## gas-phase reaction Mg(iPr-amd)2 + NH3 → Mg(NH2)(iPr-amd) + HiPr-amd, iPr-amd: N,N'-diisopropylacetamidinato
r2SCAN-D4//PBE0-D3(BJ) results
remark: not checked against measurements
reaction enthalpy at 298 K: 119.9 kJ/mol

## diamond cubic Si (Fd-3m), Se on Si's site next to Sn on Si's site, charge 0
r²SCAN results
remark: such values missed their lab check; one k-point can split like atoms by about 0.3 eV; the frozen core may make Si's shifts 10 to 20% too large
initial-state Si 2p binding-energy shift from the perfect crystal (mean over 3 atoms 3.2 Å from the defect's centre, the lower in value of 2 sorts there): 0.10 eV
initial-state Si 2p binding-energy shift from the perfect crystal (mean over 3 atoms 3.2 Å from the defect's centre, the higher in value of 2 sorts there): 0.44 eV
initial-state Si 2p binding-energy shift from the perfect crystal (mean over 2 atoms 4.0 Å from the defect's centre): 0.09 eV
initial-state Si 2p binding-energy shift from the perfect crystal (mean over 6 atoms 4.9 Å from the defect's centre): 0.09 eV

## aqueous half-reaction [RuOF3(OH)(H2O)] + 2 H⁺ + 2 e⁻ ⇌ [RuF3(OH)(H2O)2]
r2SCAN-D4/SMD//B3LYP-D4 with no outer waters results
remark: the same calculation in ωB97M-V/SMD missed its lab check; the method's mean absolute error on like measurements is 0.26 V
standard reduction potential vs SHE: 1.23 V

## 5-layer stack of MoS2 in AbA CaC AbA BcB CaC stacking, bottom-up stacking notation, uppercase anions
r2SCAN+rVV10 results
remark: not checked against measurements
valence band maximum relative to the vacuum above (at Γ): -5.604 eV
share of the valence band maximum on layer 1 from the bottom: 2 %
share of the valence band maximum on layer 2 from the bottom: 10 %
share of the valence band maximum on layer 3 from the bottom: 30 %
share of the valence band maximum on layer 4 from the bottom: 43 %
share of the valence band maximum on layer 5 from the bottom: 16 %

## amorphous phase of In-Ga-Zn-O with 1:1:4 cation stoichiometry, O atom (bonded to 3 In and 1 Zn; to 3 In and 2 Zn without the defect; 3.08 Å from the defect) at an O vacancy holding two H (charge 0; as two H on metals; the missing O was bonded to 1 In and 3 Zn; nearest metals Zn at 1.9 Å, Zn at 2.1 Å, Zn at 2.3 Å, In at 2.6 Å and Zn at 3.1 Å)
r²SCAN results
remark: not checked against measurements; a learned potential made the glass; with the core hole its sign may differ
initial-state O 1s binding-energy shift (relative to its element's mean in the defect-free film): -0.17 eV
initial-state O 1s binding-energy shift (relative to the same atom without the defect): 0.16 eV

## conversion of adsorbed CH2C(C)CH2 and adsorbed oxygen into adsorbed CH2C(C)CH and adsorbed OH on Ru(0001)
optB88-vdW//rev-vdW-DF2 results
remark: not checked against measurements
reaction energy (each species adsorbed separately): 0.91 eV

## wurtzite-type AlN doped with calcium on 8.33% of the cation sites and oxygen on 8.33% of the anion sites, zero pressure, one Al44Ca4N44O4 SQS
r2SCAN+rVV10 results
mean Born effective charge of Al (perpendicular to c): 2.54 e
mean Born effective charge of Al (along c): 2.68 e
mean Born effective charge of Ca (perpendicular to c): 2.25 e
mean Born effective charge of Ca (along c): 2.32 e
mean Born effective charge of N (perpendicular to c): -2.54 e
mean Born effective charge of N (along c): -2.68 e

## anatase TiO2 with 1 Dy for Ti and 1 interstitial H in 8 formula units, lowest arrangement found, stress-free, space group P1, the ideal anatase cell's axes a ≤ b
LDA results
remark: the same calculation in r2SCAN+rVV10 missed its lab check; the cell is polar, so this may be a frozen ferroelectric's response
soft-mode frequency along a: 269 cm-1
soft-mode frequency along b: 125 cm-1
soft-mode frequency along c: 355 cm-1
soft-mode share of the ionic permittivity along a: 0.35
soft-mode share of the ionic permittivity along b: 0.17
soft-mode share of the ionic permittivity along c: 0.11

## a-InGaZnO4 (6.9 OH/nm²), reaction OH* + N2H4 → NHNH2* + H2O (surface group's replacement), lateral cell size 1.16 nm²
rev-vdW-DF2//r2SCAN+rVV10 results
remark: not checked against measurements; one patch of a glass that a learned potential made
adsorption energy before reaction (negative if bound): -1.22 eV
reaction energy (from the separated reactants to the separated products): -0.20 eV
reaction energy (from the separated reactants to the adsorbed products, before desorption): -1.05 eV
desorption energy of the gaseous product: 0.85 eV

## the aqueous oxidation of the Ge-H bond of GeH(GeH3)2-H (a cluster model of germanium) by HO2⁻, 3 further explicit waters, etchant at 1 mol/L, one-step oxidation
B3LYP-D4/C-PCM results
remark: this method missed its lab check; B3LYP-D4 and ωB97M-V disagree, so the saddle may be misplaced; ωB97M-V's barriers for Ge and SiGe are far above those from measured etch rates
Gibbs energy rise at 25 °C (between the two points that set ωB97M-V's barrier): 102.6 kJ/mol

## reaction of surface-bound MoF2 with one hydrogen adatom that leaves MoF and HF adsorbed on the Mo/N-terminated (001) face of beta-phase Mo2N
harmonic transition-state theory on optB88-vdW//rev-vdW-DF2 results
remark: the same calculation in rev-vdW-DF2 missed its lab check on barriers
log10 of the forward rate constant in s⁻¹ (200 °C, per site at unit coverages): -6.1
log10 of the forward rate constant in s⁻¹ (300 °C, per site at unit coverages): -2.5
log10 of the forward rate constant in s⁻¹ (400 °C, per site at unit coverages): 0.1
log10 of the backward rate constant in s⁻¹ (300 °C, per site at unit coverages): 11.7

## a-SiO2 (4.1 OH/nm²), surface Si atom (bonded to 4 O, and to O of the adsorbate; 1.4 Å below the adsorbate-free surface's top heavy atom) beside intact adsorbed Ti(OMe)4, areal coverage of 0.69 per square nanometer
PBEsol ΔSCF on r2SCAN+rVV10 geometries results
remark: its lab check passed, but had no case like this; one small patch, and a learned potential made the glass; the surface is metastable, as it has a lower form
core-level Si 2p3/2 binding energy (from the vacuum level of the adsorbate-free surface, calibrated to one measured line): 108.76 eV
core-level Si 2p3/2 binding-energy shift (relative to the substrate's own line): 0.17 eV